Calculated properties

In4LaRbI8 (P1) by r2SCAN+rVV10 -> highest AO figure of merit for longitudinal acoustic waves 419.51 10⁻¹⁵ s³/kg, maximum n⁷p²/(ρv) for Brillouin scattering 3522 10⁻⁹ m² s/kg, pressure coefficient of the mean refractive index 102.63 10⁻³ per GPa
ordered Hf0.5Zr0.5Br4 (C2) by r2SCAN+rVV10 -> highest AO figure of merit for longitudinal acoustic waves 128.30 10⁻¹⁵ s³/kg, maximum n⁷p²/(ρv) for Brillouin scattering 1001 10⁻⁹ m² s/kg, pressure coefficient of the mean refractive index 51.87 10⁻³ per GPa, maximum stress-optic coefficient 18.08 per TPa
SmTl2Cl5 (Pnma) by r2SCAN+rVV10 -> highest AO figure of merit for longitudinal acoustic waves 51.25 10⁻¹⁵ s³/kg, maximum n⁷p²/(ρv) for Brillouin scattering 627.9 10⁻⁹ m² s/kg, pressure coefficient of the mean refractive index 36.50 10⁻³ per GPa, maximum stress-optic coefficient 13.1 per TPa
orthorhombic magnesium silicon nitride by r2SCAN+rVV10 -> highest AO figure of merit for longitudinal acoustic waves 0.43 10⁻¹⁵ s³/kg, maximum n⁷p²/(ρv) for Brillouin scattering 19.9 10⁻⁹ m² s/kg, pressure coefficient of the mean refractive index -1.55 10⁻³ per GPa, maximum stress-optic coefficient 2.24 per TPa
Al2CuNaTe4 (Pc) by r2SCAN+rVV10 -> highest AO figure of merit for longitudinal acoustic waves 10.36 10⁻¹⁵ s³/kg, maximum n⁷p²/(ρv) for Brillouin scattering 245.5 10⁻⁹ m² s/kg, pressure coefficient of the mean refractive index 2.67 10⁻³ per GPa, maximum stress-optic coefficient 47.8 per TPa
HgCaO2 (C2/m) by r2SCAN+rVV10 -> highest AO figure of merit for longitudinal acoustic waves 10.53 10⁻¹⁵ s³/kg, maximum n⁷p²/(ρv) for Brillouin scattering 189.8 10⁻⁹ m² s/kg